Task: estimate the HSE06 result for the indium–vacancy pair (In_Si–V_Si) in diamond cubic silicon [Fd3̄m] (M_tot = 0 μ_B at q = +1, M_tot = 1 μ_B at q = 0) (remark: it has rearranged away from the named sites; such barriers missed their lab check, and real ones can be far lower).
Answer: classical capture barrier from the configuration-coordinate curves (hole capture at charge 0) 0.77 eV and Marcus capture barrier (hole capture at charge 0) 0.73 eV

Q: What does r2SCAN give for tungsten on the zirconium site (W_Zr) in monoclinic zirconium dioxide [P2₁/c] (M_tot = 1 μ_B at q = +1, M_tot = 2 μ_B at q = 0) (remark: from an extrapolated curve; such barriers missed their lab check, and real ones can be far lower)?
A: The classical capture barrier from the configuration-coordinate curves (electron capture at charge +1) is 0.06 eV.

Task: estimate the DD-r²SCAN result for hydrogen at an interstitial site (Hᵢ) in monoclinic hafnia (total magnetic moment 0 μB for q = +1 and 1 μB for q = 0, metastable configuration at q = 0) (remark: one charge is never the lowest (negative U); from an extrapolated curve; such barriers missed their lab check, and real ones can be far lower).
Answer: classical capture barrier from the configuration-coordinate curves (electron capture at charge +1) 0.03 eV and Marcus capture barrier (electron capture at charge +1) 0.04 eV

Q: What does DD-r²SCAN give for gallium on the silicon site (Ga_Si) in 4H-silicon carbide [P6₃mc] (hexagonal Si site, spin moment 1 μB in charge state 0 and 0 μB in charge state -1) (remark: from an extrapolated curve; such barriers missed their lab check, and real ones can be far lower)?
A: The classical capture barrier from the configuration-coordinate curves (hole capture at charge -1) is 0.03 eV and the Marcus capture barrier (hole capture at charge -1) is 0.01 eV.

Task: estimate the HSE06 result for carbon on the oxygen site complexed with hydrogen at an interstitial site (C_O–Hᵢ) in alpha-quartz silicon dioxide [P3₂21] (M_tot = 0 μ_B at q = +1, M_tot = 1 μ_B at q = 0) (remark: such barriers missed their lab check, and real ones can be far lower).
Answer: classical capture barrier from the configuration-coordinate curves (hole capture at charge 0) 0.09 eV and Marcus capture barrier (hole capture at charge 0) 0.06 eV

Q: What does DD-r²SCAN give for niobium on the silicon site (Nb_Si) in beta-silicon nitride (M_tot = 2 μ_B at q = -1, M_tot = 1 μ_B at q = -2) (remark: such barriers missed their lab check, and real ones can be far lower)?
A: The classical capture barrier from the configuration-coordinate curves (electron capture at charge -1) is 0.01 eV and the Marcus capture barrier (electron capture at charge -1) is 0.00 eV.

Task: estimate the DD-r²SCAN result for rhodium on the aluminum site (Rh_Al) in α-aluminum oxide [R3̄c] (M_tot = 2 μ_B at q = +2, M_tot = 1 μ_B at q = +1) (remark: from an extrapolated curve; such barriers missed their lab check, and real ones can be far lower).
Answer: classical capture barrier from the configuration-coordinate curves (hole capture at charge +1) 0.00 eV

Task: estimate the r2SCAN result for iridium at an interstitial site (Irᵢ) in wurtzite gallium(III) nitride (M_tot = 1 μ_B at q = +2, M_tot = 0 μ_B at q = +1) (remark: one charge is never the lowest (negative U); such barriers missed their lab check, and real ones can be far lower).
Answer: classical capture barrier from the configuration-coordinate curves (electron capture at charge +2) 0.67 eV, Marcus capture barrier (electron capture at charge +2) 0.84 eV, classical capture barrier from the configuration-coordinate curves (hole capture at charge +1) 0.00 eV and Marcus capture barrier (hole capture at charge +1) 0.00 eV

Q: What does r2SCAN give for antisite nitrogen on the aluminum sublattice (N_Al) in 2H-aluminum nitride (total magnetic moment 1 μB for q = -3 and 0 μB for q = -4, metastable configuration at q = -3) (remark: an unsure charge correction; one vibration describes it poorly; such barriers missed their lab check, and real ones can be far lower)?
A: The classical capture barrier from the configuration-coordinate curves (electron capture at charge -3) is 0.36 eV, the Marcus capture barrier (electron capture at charge -3) is 0.17 eV and the Marcus capture barrier (hole capture at charge -4) is 2.11 eV.